First-principles data

The surface step with line direction [1-10] on the (110) plane of AlNi [Pm-3m, cubic] ((2 2 -1) vicinal model, 5.7 Å terrace width, non-reconstructed one-layer step, energetically preferred edge termination in PBEsol halfway between the chemical potential limits, 7-coordinate Al as its lowest-coordinated atom, aluminum surplus of 0.5 atoms per edge repeat referenced to crystal and terraces) was studied in r2SCAN+rVV10 on rescaled PBEsol geometries (remark: such dipoles came out smaller than the few measured ones), where its step dipole moment per period (positive if it lowers the work function) equals 0.256 D.
The step along [1-10] on the (110) surface of WSi2 (C11b structure, unreconstructed, one layer high, from the vicinal (3 3 -2) surface with terraces 11.7 Å wide, third lowest-energy edge termination in PBEsol at midway chemical potentials, whose least coordinated atom is W with 5 neighbours, with 1 fewer Si atom per period than the crystal and its terraces would have) was studied in GGA-PBEsol (remark: such dipoles came out smaller than the few measured ones), where its step dipole moment per period (positive if it lowers the work function) equals 0.382 D.
The surface step with line direction [011] on the (100) plane of NTi [Fm-3m, cubic] (1 ML step without reconstruction, from vicinal (9 -1 1) (w_terrace = 13.4 Å), 2nd most stable step-edge termination at mid-range μ in PBEsol, CN_min = 3 (Ti), ΔN_N = −0.5 per period referenced to bulk and terraces) was studied in RPBE on rescaled PBEsol geometries (remark: such dipoles came out smaller than the few measured ones), where its step dipole moment per period (positive if it lowers the work function) equals -0.231 D.